Relaxed structures from a DFT study of the reaction O-H* + VOCl3 → O-VOCl2* + HCl (first ligand exchange) on hydroxylated α-Al2O3(0001), with 15.3 bridging OH per nm²

They can include metastable forms and reference structures, such as a clean host or a free molecule. Learned potentials proposed many of the starting structures, and made any amorphous part.

A slab (Al49Cl3H21O85V), relaxed in r2SCAN+rVV10 with the first 35 atoms held:
159
Lattice="12.5758 0 0 -6.2879 10.891 0 0 0 25" pbc="T T F"
Al 0.001 0 6
Al 8.085 1.556 6
Al 3.594 3.112 6
Al -0.897 4.668 6
Al 7.187 6.224 6
Al 2.696 7.78 6
Al -1.796 9.335 6
O 11.002 0.59 6.137
O 1.299 1.069 6.137
O 3.871 1.453 6.137
O 6.511 2.146 6.137
O 9.383 2.625 6.137
O -0.621 3.009 6.137
O 2.019 3.702 6.137
O 4.892 4.181 6.137
O 7.464 4.565 6.137
O -2.472 5.258 6.137
O 0.401 5.737 6.137
O 2.972 6.121 6.137
O 5.612 6.814 6.137
O -4.091 7.293 6.137
O -1.519 7.677 6.137
O 1.121 8.369 6.137
O 3.994 8.848 6.137
O 6.565 9.233 6.137
O -3.37 9.925 6.137
O -0.498 10.404 6.137
O 2.074 10.789 6.137
Al 5.391 1.038 7.002
Al 0.899 2.594 7.002
Al 8.984 4.149 7.002
Al 4.492 5.705 7.002
Al 0.001 7.261 7.002
Al -4.491 8.817 7.002
Al 3.594 10.373 7.002
Al 2.695 0.519 7.281
Al 10.78 2.075 7.281
Al 6.289 3.631 7.28
Al 1.797 5.187 7.281
Al -2.694 6.743 7.281
Al 5.39 8.299 7.281
Al 0.899 9.854 7.28
O 4.275 0.065 8.28
O 6.789 0.559 8.278
O 9.598 0.933 8.279
O -0.216 1.621 8.28
O 2.297 2.115 8.278
O 5.107 2.489 8.279
O 7.869 3.177 8.28
O 10.382 3.671 8.278
O 0.615 4.044 8.279
O 3.377 4.733 8.28
O 5.89 5.226 8.278
O 8.699 5.601 8.279
O -1.115 6.289 8.28
O 1.399 6.782 8.278
O 4.208 7.156 8.28
O 6.97 7.844 8.28
O -3.093 8.338 8.278
O -0.284 8.712 8.278
O 2.479 9.401 8.279
O 4.992 9.894 8.278
O -4.775 10.268 8.278
Al 8.086 1.555 9.15
Al 3.594 3.111 9.149
Al 0.001 -0.001 9.15
Al -0.897 4.666 9.151
Al 7.187 6.222 9.151
Al 2.695 7.778 9.151
Al -1.795 9.333 9.151
Al 5.388 1.038 9.61
Al 0.896 2.595 9.612
Al 8.982 4.15 9.611
Al 4.488 5.706 9.611
Al -0.003 7.261 9.611
Al -4.494 8.817 9.611
Al 3.59 10.373 9.611
O 8.36 0.12 10.463
O 11.185 0.477 10.468
O 1.111 0.963 10.463
O 3.868 1.676 10.459
O 6.697 2.032 10.465
O 9.198 2.52 10.466
O -0.622 3.232 10.463
O 2.205 3.592 10.47
O 4.705 4.077 10.468
O 7.463 4.788 10.463
O -2.289 5.145 10.467
O 0.213 5.631 10.464
O 2.969 6.34 10.467
O 5.796 6.7 10.468
O 8.298 7.188 10.467
O -1.521 7.901 10.463
O 1.305 8.258 10.465
O 3.805 8.743 10.463
O 6.563 9.455 10.463
O -3.187 9.813 10.467
O -0.685 10.301 10.466
Al 2.694 0.517 11.383
Al 10.782 2.074 11.387
Al 6.292 3.628 11.382
Al 1.793 5.184 11.393
Al -2.693 6.741 11.386
Al 5.39 8.297 11.385
Al 0.899 9.852 11.386
Al 12.553 0.02 11.723
Al 8.065 1.574 11.721
Al 3.575 3.128 11.719
Al -0.919 4.688 11.723
Al 7.164 6.244 11.723
Al 2.671 7.798 11.721
Al -1.82 9.356 11.723
O 6.94 0.443 12.611
H 4.816 0.605 12.648
O 9.606 1.099 12.568
O -0.421 1.542 12.627
O 2.438 2.001 12.592
H 0.332 2.157 12.646
O 5.119 2.647 12.555
O 7.663 3.096 12.628
O -2.044 3.555 12.611
H 8.418 3.71 12.649
O 0.621 4.216 12.569
O 3.183 4.647 12.646
O 6.044 5.106 12.611
H 3.932 5.269 12.647
O 8.706 5.766 12.567
O -1.322 6.21 12.626
O 1.54 6.668 12.596
H -0.567 6.823 12.646
O 4.214 7.325 12.557
O 6.761 7.764 12.631
O -2.943 8.223 12.61
O -0.278 8.882 12.569
O 2.272 9.319 12.628
O 5.14 9.779 12.608
H 3.026 9.932 12.649
O -4.768 10.434 12.566
O -2.223 10.878 12.628
H 7.514 8.378 12.652
H 7.342 0.155 13.434
H 2.804 1.725 13.435
H -1.645 3.272 13.437
H 6.448 4.81 13.43
H -2.544 7.935 13.434
H 5.531 9.492 13.437
H 9.773 1.361 13.472
H 5.305 2.866 13.468
H 0.781 4.471 13.479
H 8.877 6.021 13.473
H 1.854 6.407 13.465
H 4.373 7.578 13.466
H -0.113 9.144 13.473
H -4.594 10.684 13.473
O 1.72 4.981 15.297
Cl 4.603 5.987 15.533
Cl 3.602 2.563 15.667
V 3.052 4.605 16.026
Cl 2.681 4.788 18.121

A slab (Al49Cl3H21O85V), relaxed in r2SCAN+rVV10 with the first 35 atoms held:
159
Lattice="12.5758 0 0 -6.2879 10.891 0 0 0 25" pbc="T T F"
Al 0.001 0 6
Al 8.085 1.556 6
Al 3.594 3.112 6
Al -0.897 4.668 6
Al 7.187 6.224 6
Al 2.696 7.78 6
Al -1.796 9.335 6
O 11.002 0.59 6.137
O 1.299 1.069 6.137
O 3.871 1.453 6.137
O 6.511 2.146 6.137
O 9.383 2.625 6.137
O -0.621 3.009 6.137
O 2.019 3.702 6.137
O 4.892 4.181 6.137
O 7.464 4.565 6.137
O -2.472 5.258 6.137
O 0.401 5.737 6.137
O 2.972 6.121 6.137
O 5.612 6.814 6.137
O -4.091 7.293 6.137
O -1.519 7.677 6.137
O 1.121 8.369 6.137
O 3.994 8.848 6.137
O 6.565 9.233 6.137
O -3.37 9.925 6.137
O -0.498 10.404 6.137
O 2.074 10.789 6.137
Al 5.391 1.038 7.002
Al 0.899 2.594 7.002
Al 8.984 4.149 7.002
Al 4.492 5.705 7.002
Al 0.001 7.261 7.002
Al -4.491 8.817 7.002
Al 3.594 10.373 7.002
Al 2.695 0.519 7.281
Al 10.78 2.075 7.28
Al 6.289 3.631 7.28
Al 1.798 5.187 7.28
Al -2.694 6.743 7.281
Al 5.39 8.298 7.28
Al 0.899 9.854 7.28
O 4.275 0.065 8.28
O 6.789 0.559 8.277
O 9.598 0.933 8.278
O -0.216 1.621 8.28
O 2.297 2.116 8.278
O 5.106 2.49 8.279
O 7.869 3.177 8.279
O 10.382 3.671 8.277
O 0.615 4.045 8.278
O 3.377 4.733 8.28
O 5.89 5.227 8.278
O 8.699 5.601 8.278
O -1.115 6.289 8.279
O 1.4 6.783 8.278
O 4.208 7.156 8.28
O 6.97 7.845 8.28
O -3.092 8.339 8.278
O -0.284 8.712 8.278
O 2.479 9.4 8.28
O 4.992 9.894 8.278
O -4.775 10.268 8.279
Al -0.897 4.666 9.149
Al 0.001 -0.001 9.151
Al 8.086 1.555 9.15
Al 3.594 3.111 9.151
Al 7.187 6.222 9.151
Al 2.696 7.778 9.15
Al -1.795 9.335 9.151
Al 5.387 1.039 9.612
Al 0.897 2.594 9.612
Al 8.981 4.15 9.611
Al 4.489 5.706 9.611
Al -0.003 7.262 9.611
Al -4.493 8.818 9.612
Al 3.591 10.373 9.611
O 8.361 0.12 10.463
O 11.186 0.477 10.468
O 1.112 0.965 10.466
O 3.867 1.676 10.461
O 6.696 2.033 10.465
O 9.197 2.52 10.465
O -0.624 3.231 10.459
O 2.206 3.593 10.469
O 4.703 4.077 10.469
O 7.463 4.788 10.461
O -2.288 5.145 10.467
O 0.212 5.632 10.462
O 2.971 6.342 10.467
O 5.797 6.702 10.467
O 8.299 7.188 10.467
O -1.521 7.9 10.464
O 1.305 8.258 10.466
O 3.807 8.743 10.466
O 6.564 9.455 10.465
O -3.187 9.813 10.468
O -0.684 10.3 10.465
Al 2.696 0.518 11.389
Al 10.782 2.073 11.385
Al 6.292 3.628 11.385
Al 1.794 5.186 11.386
Al -2.692 6.741 11.386
Al 5.391 8.296 11.386
Al 0.899 9.853 11.387
Al 12.555 0.02 11.723
Al 8.064 1.576 11.721
Al 3.573 3.13 11.723
Al -0.921 4.687 11.719
Al 7.167 6.243 11.721
Al 2.672 7.801 11.721
Al -1.819 9.357 11.722
O 6.939 0.444 12.609
H 4.818 0.603 12.65
O 9.605 1.098 12.567
O -0.422 1.541 12.627
O 2.445 2.001 12.608
H 0.333 2.155 12.644
O 5.118 2.651 12.555
O 7.663 3.097 12.627
O -2.042 3.554 12.61
H 8.415 3.713 12.649
O 0.624 4.207 12.551
O 3.176 4.654 12.649
O 6.041 5.108 12.598
H 3.928 5.273 12.647
O 8.708 5.764 12.566
O -1.319 6.208 12.628
O 1.54 6.67 12.597
H -0.565 6.821 12.647
O 4.212 7.324 12.568
O 6.762 7.761 12.632
O -2.943 8.221 12.61
O -0.278 8.881 12.569
O 2.272 9.32 12.629
O 5.142 9.777 12.61
O -4.769 10.435 12.569
O -2.22 10.876 12.627
H 7.515 8.377 12.655
H 3.024 9.936 12.65
H 7.333 0.16 13.437
H 2.832 1.738 13.447
H -1.643 3.267 13.435
H 6.42 4.818 13.431
H -2.546 7.936 13.436
H 5.537 9.494 13.438
H 9.771 1.361 13.472
H 5.285 2.847 13.476
H 0.791 4.43 13.467
H 8.878 6.017 13.473
H 1.887 6.404 13.451
H 4.374 7.598 13.47
H -0.116 9.148 13.473
H -4.597 10.698 13.473
O 3.631 2.955 15.257
Cl 4.854 5.733 15.553
Cl 1.348 4.978 15.733
V 3.361 4.284 16.03
Cl 3.552 3.83 18.108

A slab (Al49Cl3H21O85V), relaxed in r2SCAN+rVV10 with the first 35 atoms held:
159
Lattice="12.5758 0 0 -6.2879 10.891 0 0 0 25" pbc="T T F"
Al 0.001 0 6
Al 8.085 1.556 6
Al 3.594 3.112 6
Al -0.897 4.668 6
Al 7.187 6.224 6
Al 2.696 7.78 6
Al -1.796 9.335 6
O 11.002 0.59 6.137
O 1.299 1.069 6.137
O 3.871 1.453 6.137
O 6.511 2.146 6.137
O 9.383 2.625 6.137
O -0.621 3.009 6.137
O 2.019 3.702 6.137
O 4.892 4.181 6.137
O 7.464 4.565 6.137
O -2.472 5.258 6.137
O 0.401 5.737 6.137
O 2.972 6.121 6.137
O 5.612 6.814 6.137
O -4.091 7.293 6.137
O -1.519 7.677 6.137
O 1.121 8.369 6.137
O 3.994 8.848 6.137
O 6.565 9.233 6.137
O -3.37 9.925 6.137
O -0.498 10.404 6.137
O 2.074 10.789 6.137
Al 5.391 1.038 7.002
Al 0.899 2.594 7.002
Al 8.984 4.149 7.002
Al 4.492 5.705 7.002
Al 0.001 7.261 7.002
Al -4.491 8.817 7.002
Al 3.594 10.373 7.002
Al 2.695 0.519 7.28
Al 10.78 2.075 7.281
Al 6.289 3.631 7.281
Al 1.797 5.187 7.281
Al -2.694 6.743 7.281
Al 5.39 8.299 7.281
Al 0.899 9.855 7.281
O 4.275 0.066 8.279
O 6.789 0.559 8.277
O 9.597 0.933 8.279
O -0.216 1.621 8.281
O 2.297 2.115 8.278
O 5.106 2.489 8.278
O 7.869 3.177 8.28
O 10.382 3.671 8.278
O 0.615 4.045 8.279
O 3.377 4.733 8.28
O 5.891 5.226 8.278
O 8.7 5.6 8.279
O -1.114 6.289 8.281
O 1.399 6.783 8.278
O 4.208 7.156 8.278
O 6.97 7.844 8.28
O -3.092 8.338 8.278
O -0.283 8.712 8.279
O 2.478 9.4 8.281
O 4.992 9.894 8.278
O -4.775 10.268 8.278
Al -1.795 9.335 9.149
Al 8.085 1.554 9.152
Al 3.595 3.11 9.151
Al -0.897 4.666 9.15
Al 7.188 6.222 9.15
Al 2.696 7.778 9.15
Al -6.287 10.889 9.151
Al 5.388 1.039 9.611
Al 0.896 2.593 9.611
Al 8.98 4.149 9.612
Al 4.49 5.705 9.61
Al -0.003 7.262 9.611
Al -4.494 8.818 9.61
Al 3.589 10.374 9.612
O 8.358 0.12 10.464
O 11.185 0.478 10.468
O 1.112 0.964 10.466
O 3.868 1.677 10.462
O 6.695 2.035 10.466
O 9.197 2.52 10.467
O -0.622 3.233 10.464
O 2.202 3.589 10.468
O 4.705 4.076 10.466
O 7.462 4.788 10.464
O -2.288 5.145 10.468
O 0.214 5.632 10.466
O 2.97 6.344 10.461
O 5.797 6.701 10.466
O 8.299 7.188 10.466
O -1.521 7.899 10.465
O 1.302 8.255 10.473
O 3.807 8.743 10.463
O 6.563 9.456 10.463
O -3.188 9.813 10.466
O -0.685 10.299 10.462
Al 2.696 0.517 11.386
Al 10.78 2.073 11.388
Al 6.29 3.628 11.386
Al 1.798 5.185 11.383
Al -2.695 6.741 11.386
Al 5.392 8.297 11.384
Al 0.897 9.853 11.392
Al 12.553 0.019 11.723
Al 8.062 1.574 11.725
Al 3.571 3.131 11.723
Al -0.918 4.686 11.721
Al 7.164 6.243 11.721
Al 2.675 7.799 11.72
Al -1.82 9.355 11.718
O 6.932 0.445 12.603
H 4.823 0.6 12.644
O 9.605 1.098 12.567
O -0.422 1.541 12.629
O 2.446 1.999 12.61
O 5.113 2.655 12.566
O 7.661 3.096 12.629
O -2.042 3.555 12.612
O 0.622 4.214 12.57
O 3.173 4.654 12.628
O 6.039 5.11 12.609
H 3.93 5.264 12.646
O 8.705 5.768 12.57
O -1.319 6.209 12.624
O 1.561 6.663 12.621
H -0.57 6.83 12.648
O 4.219 7.32 12.559
O 6.764 7.765 12.627
O -2.942 8.222 12.611
H 7.516 8.38 12.649
O -0.284 8.888 12.579
O 2.273 9.318 12.625
O 5.14 9.777 12.609
O -4.768 10.433 12.567
O -2.22 10.877 12.626
H 0.333 2.154 12.651
H 8.414 3.711 12.652
H 3.02 9.94 12.655
H 2.843 1.712 13.436
H -1.643 3.263 13.434
H 6.433 4.825 13.436
H 1.999 6.347 13.416
H -2.538 7.945 13.437
H 5.532 9.491 13.438
H 7.274 0.179 13.461
H 9.768 1.347 13.476
H 5.284 2.904 13.474
H 0.786 4.488 13.472
H 8.866 6.04 13.472
H 4.384 7.585 13.463
H -0.152 9.233 13.463
H -4.599 10.688 13.473
O 0.832 9.834 15.371
Cl -0.295 7.051 15.549
Cl 3.128 7.869 15.776
V 1.125 8.514 16.159
Cl 0.895 8.929 18.241

A slab (Al49Cl3H21O85V), relaxed in r2SCAN+rVV10 with the first 35 atoms held:
159
Lattice="12.5758 0 0 -6.2879 10.891 0 0 0 25" pbc="T T F"
Al 0.001 0 6
Al 8.085 1.556 6
Al 3.594 3.112 6
Al -0.897 4.668 6
Al 7.187 6.224 6
Al 2.696 7.78 6
Al -1.796 9.335 6
O 11.002 0.59 6.137
O 1.299 1.069 6.137
O 3.871 1.453 6.137
O 6.511 2.146 6.137
O 9.383 2.625 6.137
O -0.621 3.009 6.137
O 2.019 3.702 6.137
O 4.892 4.181 6.137
O 7.464 4.565 6.137
O -2.472 5.258 6.137
O 0.401 5.737 6.137
O 2.972 6.121 6.137
O 5.612 6.814 6.137
O -4.091 7.293 6.137
O -1.519 7.677 6.137
O 1.121 8.369 6.137
O 3.994 8.848 6.137
O 6.565 9.233 6.137
O -3.37 9.925 6.137
O -0.498 10.404 6.137
O 2.074 10.788 6.137
Al 5.39 1.038 7.002
Al 0.899 2.594 7.002
Al 8.984 4.149 7.002
Al 4.492 5.705 7.002
Al 0.001 7.261 7.002
Al -4.49 8.817 7.002
Al 3.594 10.373 7.002
Al 2.695 0.519 7.281
Al 10.78 2.075 7.281
Al 6.289 3.631 7.281
Al 1.797 5.187 7.281
Al -2.694 6.743 7.281
Al 5.39 8.299 7.281
Al 0.899 9.854 7.28
O 4.275 0.065 8.28
O 6.789 0.559 8.278
O 9.598 0.933 8.279
O -0.216 1.622 8.28
O 2.297 2.116 8.279
O 5.107 2.49 8.279
O 7.869 3.177 8.281
O 10.382 3.671 8.278
O 0.615 4.045 8.279
O 3.377 4.733 8.281
O 5.89 5.226 8.279
O 8.699 5.601 8.279
O -1.115 6.289 8.28
O 1.399 6.782 8.278
O 4.207 7.156 8.28
O 6.97 7.844 8.281
O -3.093 8.338 8.278
O -0.284 8.712 8.279
O 2.478 9.401 8.28
O 4.992 9.894 8.278
O -4.775 10.268 8.279
Al 3.594 3.11 9.15
Al 0.001 -0.001 9.151
Al 8.086 1.554 9.151
Al -0.897 4.667 9.152
Al 7.188 6.221 9.151
Al 2.695 7.779 9.151
Al -1.795 9.333 9.151
Al 5.388 1.038 9.61
Al 0.896 2.595 9.612
Al 8.982 4.149 9.611
Al 4.488 5.706 9.612
Al -0.003 7.261 9.612
Al -4.495 8.817 9.611
Al 3.591 10.373 9.611
O 8.36 0.12 10.464
O 11.185 0.477 10.468
O 1.111 0.963 10.463
O 3.868 1.677 10.46
O 6.696 2.033 10.465
O 9.197 2.52 10.467
O -0.623 3.232 10.464
O 2.205 3.593 10.471
O 4.705 4.077 10.469
O 7.462 4.788 10.463
O -2.289 5.145 10.468
O 0.212 5.631 10.464
O 2.969 6.34 10.468
O 5.796 6.7 10.469
O 8.298 7.188 10.467
O -1.521 7.901 10.463
O 1.304 8.258 10.465
O 3.806 8.743 10.463
O 6.563 9.455 10.464
O -3.187 9.813 10.467
O -0.685 10.3 10.467
Al 2.694 0.517 11.383
Al 10.781 2.073 11.388
Al 6.292 3.628 11.383
Al 1.793 5.184 11.394
Al -2.693 6.741 11.387
Al 5.39 8.297 11.385
Al 0.899 9.852 11.387
Al 12.553 0.02 11.723
Al 8.064 1.574 11.722
Al 3.575 3.128 11.72
Al -0.92 4.687 11.723
Al 7.165 6.244 11.723
Al 2.671 7.798 11.721
Al -1.82 9.356 11.723
O 6.94 0.443 12.612
H 4.816 0.604 12.648
O 9.605 1.098 12.568
O -0.422 1.542 12.628
O 2.438 2.001 12.592
H 0.331 2.157 12.648
O 5.118 2.648 12.557
O 7.663 3.096 12.628
O -2.045 3.555 12.611
H 8.418 3.709 12.649
O 0.621 4.216 12.572
O 3.183 4.648 12.646
O 6.044 5.106 12.612
H 3.931 5.272 12.644
O 8.705 5.766 12.568
O -1.322 6.21 12.626
O 1.539 6.669 12.595
H -0.567 6.823 12.645
O 4.213 7.325 12.559
O 6.761 7.763 12.631
O -2.944 8.223 12.611
O -0.279 8.881 12.569
O 2.272 9.318 12.629
O 5.141 9.778 12.61
H 3.025 9.932 12.65
O -4.769 10.434 12.567
O -2.223 10.879 12.628
H 7.515 8.378 12.652
H 7.34 0.155 13.436
H 2.803 1.725 13.435
H -1.647 3.273 13.438
H 6.452 4.808 13.429
H -2.545 7.935 13.435
H 5.537 9.491 13.436
H 9.773 1.358 13.473
H 5.302 2.87 13.469
H 0.777 4.48 13.48
H 8.876 6.022 13.473
H 1.848 6.409 13.465
H 4.365 7.591 13.465
H -0.113 9.141 13.474
H -4.596 10.687 13.473
O 1.745 5.051 15.285
Cl 4.649 5.994 15.522
Cl 3.578 2.595 15.666
V 3.068 4.649 16.016
Cl 2.692 4.844 18.109

A slab (Al49Cl2H20O85V), relaxed in r2SCAN+rVV10 with the first 35 atoms held:
157
Lattice="12.5758 0 0 -6.2879 10.891 0 0 0 25" pbc="T T F"
Al 0.001 0 6
Al 8.085 1.556 6
Al 3.594 3.112 6
Al -0.897 4.668 6
Al 7.187 6.224 6
Al 2.696 7.78 6
Al -1.796 9.335 6
O 11.002 0.59 6.137
O 1.299 1.069 6.137
O 3.871 1.453 6.137
O 6.511 2.146 6.137
O 9.383 2.625 6.137
O -0.621 3.009 6.137
O 2.019 3.702 6.137
O 4.892 4.181 6.137
O 7.464 4.565 6.137
O -2.472 5.258 6.137
O 0.401 5.737 6.137
O 2.972 6.121 6.137
O 5.612 6.814 6.137
O -4.091 7.293 6.137
O -1.519 7.677 6.137
O 1.121 8.369 6.137
O 3.994 8.848 6.137
O 6.565 9.233 6.137
O -3.37 9.925 6.137
O -0.498 10.404 6.137
O 2.074 10.789 6.137
Al 5.391 1.038 7.002
Al 0.899 2.594 7.002
Al 8.984 4.149 7.002
Al 4.492 5.705 7.002
Al 0.001 7.261 7.002
Al -4.491 8.817 7.002
Al 3.594 10.373 7.002
Al 2.695 0.517 7.281
Al 10.779 2.073 7.282
Al 6.29 3.63 7.282
Al 1.797 5.187 7.276
Al -2.696 6.744 7.281
Al 5.392 8.299 7.282
Al 0.899 9.857 7.282
O 4.276 0.068 8.28
O 6.79 0.562 8.28
O 9.598 0.934 8.28
O -0.216 1.62 8.283
O 2.297 2.113 8.273
O 5.109 2.49 8.279
O 7.871 3.178 8.284
O 10.384 3.669 8.282
O 0.612 4.044 8.276
O 3.378 4.733 8.277
O 5.892 5.225 8.279
O 8.702 5.599 8.282
O -1.117 6.291 8.278
O 1.397 6.785 8.278
O 4.207 7.155 8.276
O 6.973 7.843 8.279
O -3.091 8.338 8.277
O -0.286 8.713 8.281
O 2.476 9.403 8.281
O 4.992 9.894 8.278
O -4.775 10.265 8.276
Al 3.598 3.106 9.14
Al -0.902 4.667 9.141
Al 2.697 7.785 9.149
Al 8.088 1.556 9.158
Al 7.191 6.223 9.152
Al -1.803 9.339 9.154
Al 6.291 10.883 9.157
Al 5.39 1.04 9.618
Al 0.895 2.573 9.604
Al 8.98 4.15 9.621
Al 4.501 5.708 9.605
Al -0.013 7.279 9.603
Al -4.492 8.816 9.616
Al 3.595 10.375 9.617
O 2.199 3.594 10.437
O 0.206 5.633 10.442
O 2.964 6.345 10.445
O 8.364 0.129 10.464
O 11.188 0.478 10.47
O 1.114 0.949 10.457
O 3.864 1.678 10.46
O 6.694 2.04 10.475
O 9.207 2.526 10.478
O -0.603 3.232 10.481
O 4.693 4.081 10.475
O 7.46 4.788 10.471
O -2.283 5.142 10.479
O 5.8 6.703 10.456
O 8.304 7.184 10.468
O -1.524 7.898 10.468
O 1.301 8.253 10.479
O 3.805 8.737 10.46
O 6.562 9.448 10.466
O -3.182 9.811 10.465
O -0.677 10.298 10.466
Al 1.794 5.189 11.26
Al 2.698 0.507 11.405
Al 10.791 2.066 11.409
Al 6.283 3.632 11.412
Al -2.699 6.741 11.403
Al 5.39 8.29 11.405
Al 0.912 9.869 11.394
Al 12.556 0.002 11.729
Al 8.07 1.59 11.734
Al 3.565 3.124 11.707
Al -0.896 4.666 11.712
Al 7.156 6.242 11.719
Al 2.69 7.805 11.731
Al -1.798 9.35 11.723
O 2.402 2.018 12.535
O 4.213 7.307 12.528
O 6.942 0.455 12.61
O 9.61 1.115 12.579
O -0.409 1.527 12.628
O 5.087 2.676 12.578
O 7.652 3.104 12.636
O -1.982 3.551 12.647
O 0.678 4.358 12.641
O 3.112 4.68 12.603
O 6.011 5.124 12.593
O 8.689 5.775 12.598
O -1.278 6.22 12.552
O 1.528 6.653 12.628
H 0.628 7.044 12.612
O 6.764 7.761 12.623
O -2.944 8.229 12.603
H 7.503 8.392 12.646
O -0.252 8.881 12.579
O 2.274 9.322 12.616
O 5.123 9.774 12.594
O -4.768 10.431 12.576
O -2.22 10.866 12.622
H 4.8 0.61 12.676
H 0.376 2.097 12.67
H 8.386 3.738 12.688
H 3.869 5.294 12.683
H 3.04 9.918 12.666
H 7.311 0.189 13.455
H 9.773 1.35 13.492
H 2.514 1.938 13.487
H 5.232 2.87 13.504
H -1.572 3.258 13.465
H 6.303 4.891 13.476
H 8.74 6.097 13.499
H -1.333 6.159 13.509
H 4.296 7.325 13.485
H -2.653 8.072 13.502
H -0.115 9.176 13.481
H 5.416 9.494 13.464
H -4.598 10.676 13.486
V 1.413 5.091 14.106
O 0.153 5.703 14.837
Cl 3.072 6.229 15.205
Cl 1.734 3.217 15.294

A slab (Al49Cl2H20O85V), relaxed in r2SCAN+rVV10 with the first 35 atoms held:
157
Lattice="12.5758 0 0 -6.2879 10.891 0 0 0 25" pbc="T T F"
Al 0.001 0 6
Al 8.085 1.556 6
Al 3.594 3.112 6
Al -0.897 4.668 6
Al 7.187 6.224 6
Al 2.696 7.78 6
Al -1.796 9.335 6
O 11.002 0.59 6.137
O 1.299 1.069 6.137
O 3.871 1.453 6.137
O 6.511 2.146 6.137
O 9.383 2.625 6.137
O -0.621 3.009 6.137
O 2.019 3.702 6.137
O 4.892 4.181 6.137
O 7.464 4.565 6.137
O -2.472 5.258 6.137
O 0.401 5.737 6.137
O 2.972 6.121 6.137
O 5.612 6.814 6.137
O -4.091 7.293 6.137
O -1.519 7.677 6.137
O 1.121 8.369 6.137
O 3.994 8.848 6.137
O 6.565 9.233 6.137
O -3.37 9.925 6.137
O -0.498 10.404 6.137
O 2.074 10.789 6.137
Al 5.391 1.038 7.002
Al 0.899 2.594 7.002
Al 8.984 4.149 7.002
Al 4.492 5.705 7.002
Al 0.001 7.261 7.002
Al -4.491 8.817 7.002
Al 3.594 10.373 7.002
Al 2.695 0.516 7.281
Al 10.778 2.074 7.282
Al 6.291 3.63 7.28
Al 1.796 5.189 7.277
Al -2.694 6.743 7.281
Al 5.392 8.299 7.28
Al 0.899 9.856 7.282
O 4.274 0.069 8.286
O 6.787 0.56 8.281
O 9.597 0.932 8.28
O -0.216 1.622 8.283
O 2.296 2.115 8.28
O 5.106 2.49 8.282
O 7.87 3.174 8.283
O 10.386 3.665 8.279
O 0.613 4.044 8.281
O 3.378 4.731 8.277
O 5.892 5.223 8.277
O 8.702 5.596 8.277
O -1.115 6.291 8.276
O 1.4 6.786 8.275
O 4.211 7.155 8.273
O 6.973 7.843 8.277
O -3.092 8.341 8.275
O -0.284 8.716 8.28
O 2.477 9.403 8.279
O 4.992 9.894 8.276
O -4.776 10.269 8.278
Al 3.597 3.11 9.139
Al -0.905 4.67 9.149
Al 2.7 7.786 9.148
Al 8.086 1.552 9.159
Al 7.195 6.22 9.152
Al -1.8 9.336 9.159
Al 6.287 10.886 9.153
Al 5.388 1.035 9.621
Al 0.891 2.583 9.605
Al 8.983 4.142 9.619
Al 4.508 5.709 9.597
Al -0.01 7.281 9.605
Al -4.491 8.813 9.611
Al 3.589 10.374 9.617
O 0.21 5.641 10.445
O 2.977 6.347 10.432
O 8.357 0.12 10.467
O 11.185 0.476 10.47
O 1.106 0.961 10.47
O 3.855 1.684 10.472
O 6.69 2.035 10.475
O 9.204 2.517 10.478
O -0.599 3.228 10.492
O 2.201 3.605 10.459
O 4.697 4.081 10.477
O 7.461 4.781 10.465
O -2.277 5.133 10.46
O 5.81 6.697 10.451
O 8.306 7.18 10.459
O -1.527 7.906 10.454
O 1.308 8.249 10.476
O 3.808 8.738 10.456
O 6.562 9.448 10.459
O -3.19 9.815 10.468
O -0.686 10.298 10.476
Al 1.796 5.226 11.265
Al 2.683 0.512 11.394
Al 10.79 2.068 11.415
Al 6.294 3.626 11.407
Al -2.689 6.736 11.381
Al 5.399 8.28 11.391
Al 0.901 9.851 11.406
Al 8.066 1.573 11.736
Al 3.579 3.13 11.703
Al -0.895 4.687 11.73
Al 7.175 6.236 11.724
Al 2.691 7.805 11.734
Al -1.82 9.361 11.738
Al 6.248 10.865 11.723
O 4.242 7.306 12.508
O 4.042 0.005 12.619
O 6.928 0.443 12.605
O 9.606 1.107 12.578
O 2.357 2.076 12.575
O 5.085 2.667 12.583
O 7.654 3.095 12.631
O -1.986 3.552 12.628
O 0.705 4.362 12.632
O 3.193 4.707 12.618
O 6.022 5.118 12.594
H 3.976 5.299 12.591
O 8.714 5.751 12.557
O -1.323 6.211 12.578
O 1.635 6.608 12.637
O 6.777 7.756 12.615
O -2.947 8.222 12.605
H 7.536 8.361 12.649
O -0.274 8.861 12.566
O 2.266 9.311 12.628
O 5.119 9.748 12.592
O -4.771 10.449 12.564
H 4.791 0.621 12.672
O -0.444 1.47 12.662
H 0.404 1.918 12.747
H 8.392 3.726 12.666
H -0.614 6.866 12.672
H 3.023 9.919 12.679
H 1.052 3.467 12.759
H 7.252 0.179 13.469
H 9.774 1.327 13.494
H 2.589 1.956 13.505
H 5.218 2.886 13.506
H -1.644 3.327 13.497
H 6.328 4.881 13.472
H 8.903 5.964 13.471
H 4.351 7.36 13.46
H -2.597 7.952 13.459
H -0.072 8.983 13.494
H 5.426 9.472 13.458
H -4.577 10.61 13.487
V 1.924 5.66 14.131
O 3.133 6.409 14.81
Cl 2.125 3.637 15.224
Cl 0.209 6.351 15.338
